Simulation summary

* T2-MgAl2C2 (P-3m1): WC computed lowest direct band-gap energy E$_{dir}$ 2.913 eV
* 2H delafossite InCuO$_2$, at 8 GPa: revTPSS computed lowest direct band-gap energy E$_{dir}$ 0.983 eV